DFT results

| crystal | space group | observed | functional | remark | formation energy [eV atom⁻¹] |
|---|---|---|---|---|---|
| Ti-Pd-Zn compound TiPd5Zn | P4/mmm | - | DFT-r2SCAN | - | -0.5 |
| GaB3AsBi3 | Cm | - | DFT-HSE06 | - | 0.5 |
| L11-ordered AuCu | - | AuCu (phase not stated): formation enthalpy = -4.46 kcal/mol (298.15 K) | DFT (LDA) | doubtful: it includes the strain energy of another functional's geometry | 0.0 |
| Nb2Ti2GeSi | P4mm | - | optB86b-vdW | - | -0.6 |